Computed values

At the r²SCAN level, Sc3ZrPt4 in I4/mmm shows an optical reflectivity R at 450 nm of 15 %, an optical reflectivity R at 550 nm of 55 %, an optical reflectivity R at 633 nm of 60 % and an optical reflectivity R at 650 nm of 62 %.

At the r²SCAN level, EuCuOSe in P4/nmm shows an optical reflectivity R at 450 nm of 20 %, an optical reflectivity R at 550 nm of 16 %, an optical reflectivity R at 633 nm of 18 % and an optical reflectivity R at 650 nm of 18 %.

At the r²SCAN level, Nb2MoCu in P4/mmm shows an optical reflectivity R at 450 nm of 56 %, an optical reflectivity R at 550 nm of 56 %, an optical reflectivity R at 633 nm of 59 % and an optical reflectivity R at 650 nm of 61 %.

According to r2SCAN+rVV10, Y6Ge3TeS2 in C2/m has an optical reflectivity R at 450 nm of 34 %, an optical reflectivity R at 550 nm of 34 %, an optical reflectivity R at 633 nm of 38 % and an optical reflectivity R at 650 nm of 38 %.

At the r²SCAN level, Sc2MgPd in P4/mmm shows an optical reflectivity R at 450 nm of 42 %, an optical reflectivity R at 550 nm of 50 %, an optical reflectivity R at 633 nm of 56 % and an optical reflectivity R at 650 nm of 57 %.

At the r²SCAN level, La5Au3 in P6_3/mcm shows an optical reflectivity R at 450 nm of 58 %, an optical reflectivity R at 550 nm of 67 %, an optical reflectivity R at 633 nm of 70 % and an optical reflectivity R at 650 nm of 70 %.

At the r²SCAN level, Ce6Mg23Sb in Fm-3m shows an optical reflectivity R at 450 nm of 59 %, an optical reflectivity R at 550 nm of 59 %, an optical reflectivity R at 633 nm of 59 % and an optical reflectivity R at 650 nm of 59 %.

At the r²SCAN level, Mg3Al4 in R-3m shows an optical reflectivity R at 450 nm of 86 %, an optical reflectivity R at 550 nm of 85 %, an optical reflectivity R at 633 nm of 83 % and an optical reflectivity R at 650 nm of 83 %.

According to r²SCAN, ordered MgIn0.5Ga0.5 in P4/mmm has an optical reflectivity R at 450 nm of 81 %, an optical reflectivity R at 550 nm of 78 %, an optical reflectivity R at 633 nm of 70 % and an optical reflectivity R at 650 nm of 70 %.

According to r²SCAN, MoMnInC in P-3m1 has an optical reflectivity R at 450 nm of 44 %, an optical reflectivity R at 550 nm of 51 %, an optical reflectivity R at 633 nm of 53 % and an optical reflectivity R at 650 nm of 53 %.

At the r²SCAN level, eta-AuSn4 in Ccce shows an optical reflectivity R at 450 nm of 76 %, an optical reflectivity R at 550 nm of 76 %, an optical reflectivity R at 633 nm of 75 % and an optical reflectivity R at 650 nm of 75 %.

At the r²SCAN level, Sr2Pd4AuSb3 in P-4m2 shows an optical reflectivity R at 450 nm of 44 %, an optical reflectivity R at 550 nm of 46 %, an optical reflectivity R at 633 nm of 57 % and an optical reflectivity R at 650 nm of 55 %.

At the r²SCAN level, AuPb3 in I-42m shows an optical reflectivity R at 450 nm of 72 %, an optical reflectivity R at 550 nm of 73 %, an optical reflectivity R at 633 nm of 74 % and an optical reflectivity R at 650 nm of 74 %.

According to r²SCAN, AgAu2Al2 in P-1 has an optical reflectivity R at 450 nm of 65 %, an optical reflectivity R at 550 nm of 63 %, an optical reflectivity R at 633 nm of 63 % and an optical reflectivity R at 650 nm of 63 %.

At the r2SCAN+rVV10 level, SrPtBi in I4_1md shows an optical reflectivity R at 450 nm of 39 %, an optical reflectivity R at 550 nm of 41 %, an optical reflectivity R at 633 nm of 43 % and an optical reflectivity R at 650 nm of 43 %.

According to r²SCAN, CsBaHg4 in P6/mmm has an optical reflectivity R at 450 nm of 34 %, an optical reflectivity R at 550 nm of 46 %, an optical reflectivity R at 633 nm of 46 % and an optical reflectivity R at 650 nm of 46 %.

At the r²SCAN level, Pr2Pt3Si5 in Ibam shows an optical reflectivity R at 450 nm of 47 %, an optical reflectivity R at 550 nm of 46 %, an optical reflectivity R at 633 nm of 50 % and an optical reflectivity R at 650 nm of 50 %.

At the r²SCAN level, LaAu2Al in Pnma shows an optical reflectivity R at 450 nm of 52 %, an optical reflectivity R at 550 nm of 57 %, an optical reflectivity R at 633 nm of 57 % and an optical reflectivity R at 650 nm of 57 %.

According to r²SCAN, Ru2CuAl3 in Cmmm has an optical reflectivity R at 450 nm of 41 %, an optical reflectivity R at 550 nm of 48 %, an optical reflectivity R at 633 nm of 52 % and an optical reflectivity R at 650 nm of 53 %.

At the r²SCAN level, CaAuIn4 in Pmma shows an optical reflectivity R at 450 nm of 72 %, an optical reflectivity R at 550 nm of 72 %, an optical reflectivity R at 633 nm of 69 % and an optical reflectivity R at 650 nm of 69 %.

At the r²SCAN level, Mg6PtAu in R-3m shows an optical reflectivity R at 450 nm of 73 %, an optical reflectivity R at 550 nm of 68 %, an optical reflectivity R at 633 nm of 55 % and an optical reflectivity R at 650 nm of 52 %.

According to r²SCAN, Mn8Ru in I4/mmm has an optical reflectivity R at 450 nm of 56 %, an optical reflectivity R at 550 nm of 57 %, an optical reflectivity R at 633 nm of 56 % and an optical reflectivity R at 650 nm of 55 %.

At the r²SCAN level, Ca2IrAg in P4/mmm shows an optical reflectivity R at 450 nm of 56 %, an optical reflectivity R at 550 nm of 67 %, an optical reflectivity R at 633 nm of 73 % and an optical reflectivity R at 650 nm of 74 %.

At the r²SCAN level, TaRh3Al2 in P4/mmm shows an optical reflectivity R at 450 nm of 47 %, an optical reflectivity R at 550 nm of 56 %, an optical reflectivity R at 633 nm of 53 % and an optical reflectivity R at 650 nm of 54 %.